First-principles data

[PET-MAD-S 1.6 (machine-learned potential)] trigonal Ti3RuAl2N2 (space group P3m1) (remark: without LO-TO splitting): highest Γ-point phonon frequency = 596 cm^-1
[r2SCAN meta-GGA] orthorhombic Cu2GeSe3, -0.5% biaxial strain in the (010) plane (remark: without LO-TO splitting): highest Γ-point phonon frequency = 271 cm^-1
[MACE-MPA-0+D3(BJ) (machine-learned potential)] trigonal ZrSn2S4Se2 (space group P3m1), -1.5% uniaxial strain along [11-20] (remark: without LO-TO splitting): highest Γ-point phonon frequency = 341 cm^-1
[rVV10] rhombohedral GeSb2STe3 (space group R3m) (remark: without LO-TO splitting): highest Γ-point phonon frequency = 195 cm^-1
[r2SCAN meta-GGA] tetragonal BaLaAgO4 (space group I4mm) (remark: without LO-TO splitting): highest Γ-point phonon frequency = 651 cm^-1
[PET-OMat-S (machine-learned potential)] triclinic AgBi3S6 (space group P-1), +0.8% uniaxial strain along [010] (remark: without LO-TO splitting): highest Γ-point phonon frequency = 303 cm^-1
[PET-OMAD-S (machine-learned potential)] Cs2HgGeSe4 (space group I-4) (remark: without LO-TO splitting): highest Γ-point phonon frequency = 259 cm^-1
[PET-OMAD-S+D3(BJ) (machine-learned potential)] monoclinic ScSbSe3 (space group P21/m), -2% uniaxial strain along [100] (remark: without LO-TO splitting): highest Γ-point phonon frequency = 268 cm^-1
[DFT-LDA] monoclinic CoFCl (space group P21/m) (remark: doubtful: it relaxed to a cell whose proportions differ from the given one's by over 8%; without LO-TO splitting): highest Γ-point phonon frequency = 393 cm^-1
[vdW-DF2] Ba2LuPO6 (space group Fm-3m) (remark: without LO-TO splitting): highest Γ-point phonon frequency = 666 cm^-1
[r2SCAN meta-GGA] trigonal Zn2CuAl3 (space group P-3m1) (remark: without LO-TO splitting): highest Γ-point phonon frequency = 272 cm^-1
[GFN1-xTB (tight binding)] orthorhombic ordered GaAs0.8Sb0.2 (space group Imm2) (remark: without LO-TO splitting): highest Γ-point phonon frequency = 230 cm^-1
[DFT (PBEsol)] orthorhombic Mn4Zn3GaSi4 (space group Amm2) (remark: without LO-TO splitting): highest Γ-point phonon frequency = 388 cm^-1
[r2SCAN meta-GGA] hexagonal TaRhPt (space group P63/mmc) (remark: without LO-TO splitting): highest Γ-point phonon frequency = 220 cm^-1
[PET-OMAD-S (machine-learned potential)] monoclinic PB3O6 (space group C2) (remark: without LO-TO splitting): highest Γ-point phonon frequency = 1457 cm^-1
[DFT (PBEsol)] trigonal Sn4Ge7Si (space group P3m1), -1% biaxial strain in the (0001) plane (remark: without LO-TO splitting): highest Γ-point phonon frequency = 353 cm^-1
[DFT (PBEsol)] orthorhombic YGe3 (space group Cmcm) (remark: without LO-TO splitting): highest Γ-point phonon frequency = 252 cm^-1
[BEEF-vdW] cubic Ni2AgSb (space group Fm-3m) (remark: without LO-TO splitting): highest Γ-point phonon frequency = 179 cm^-1
[PET-MAD-S 1.6+D3(BJ) (machine-learned potential)] orthorhombic NaAgS (space group Cmme) (remark: doubtful: it relaxed to a cell whose proportions differ from the given one's by over 8%; without LO-TO splitting): highest Γ-point phonon frequency = 334 cm^-1
[EAM (force field)] D019 WCo3 (space group P63/mmc), -3% uniaxial strain along [0001] (remark: without LO-TO splitting): highest Γ-point phonon frequency = 326 cm^-1
[Hartree-Fock] tetragonal AgLiCdSiS4 (space group I-4) (remark: without LO-TO splitting): highest Γ-point phonon frequency = 539 cm^-1
[DFT (PBEsol)] orthorhombic Cd5Hg2S6Se (space group Imm2) (remark: without LO-TO splitting): highest Γ-point phonon frequency = 282 cm^-1
[DFT-LDA] Sn4GeTe5 (space group I4) (remark: without LO-TO splitting): highest Γ-point phonon frequency = 128 cm^-1
[PET-OMAD-S (machine-learned potential)] Cu3Au-type PdCu3, at 3 GPa (remark: without LO-TO splitting): highest Γ-point phonon frequency = 254 cm^-1